Compound	Space group	Functional	Result
tetragonal Bi₂O₂ICl	P4mm	r²SCAN+rVV10	mean atoms-in-molecules (AIM) basin volume for Bi 18.9 Å3; mean atoms-in-molecules (AIM) basin volume for O 12.1 Å3; mean atoms-in-molecules (AIM) basin volume for I 39.4 Å3; mean atoms-in-molecules (AIM) basin volume for Cl 27.9 Å3
monoclinic Ta₂NbSe₆	C2/m	r²SCAN+rVV10	mean atoms-in-molecules (AIM) basin volume for Ta 13.3 Å3; mean atoms-in-molecules (AIM) basin volume for Nb 13.8 Å3; mean atoms-in-molecules (AIM) basin volume for Se 27.3 Å3
MgTa2Ir3Sb3	Cc	r2SCAN	mean atoms-in-molecules (AIM) basin volume for Mg 5.8 Å3; mean atoms-in-molecules (AIM) basin volume for Ta 14.9 Å3; mean atoms-in-molecules (AIM) basin volume for Ir 24.9 Å3; mean atoms-in-molecules (AIM) basin volume for Sb 23.2 Å3
orthorhombic NiRh₃	Pmmm	r2SCAN	mean atoms-in-molecules (AIM) basin volume for Ni 10.5 Å3; mean atoms-in-molecules (AIM) basin volume for Rh 13.9 Å3